| Compound | Symmetry | System | Theory | Remark | Result |
|---|---|---|---|---|---|
| InAl7N8 | Cm | Nb on In's site, an ordered alloy | r2SCAN with HSE06 band edges | less sure for a partly filled d or f shell; the host's gap may be too narrow | (+/2+) level relative to the valence band maximum 2.94 eV; (+/2+) level's depth below the conduction band minimum 1.59 eV; (0/+) level relative to the valence band maximum 3.67 eV; (0/+) level's depth below the conduction band minimum 0.86 eV |
| Ru(CO)4 adsorbed on Ru(0001) | - | - | rev-vdW-DF2 | this method missed its lab check; some starts fell apart, so it may be short-lived | energy of adsorption (negative = exothermic) -4.19 eV; ΔE_f [Ru(s), CH4(g), H2O(g), H2(g) reference] 4.84 eV |
| beta-Si3N4 | - | oxygen-aluminum pair (O_i–Al_Si), charge 0, spin 1/2, about C1 symmetry, nucleus: O with 1 N at 1.44 Å and 1 Al at 1.99 Å, part of the defect and with the most spin | hybrid DFT (HSE06) | - | p-orbital spin population in the atom's PAW sphere 0.414 electrons |
| low-density amorphous InGaZnO4 (4.75 g/cm³) | - | metal with a share of the trapped electrons at interstitial H (charge -1; with two electrons trapped on metals) | HSE06 on r2SCAN geometries | such values missed their lab check, which had only other elements; a learned potential made the glass; some sites may ionize in a larger cell; some sites include a lasting rearrangement of the glass; most sites are probably less stable than at charge +1 | mean absolute ¹¹⁵In NQCC (C_Q) for the 6 sites with 4 O in the first coordination shell 300 MHz; mean absolute ¹¹⁵In NQCC (C_Q) for the 3 sites with 5 O in the first coordination shell 253 MHz |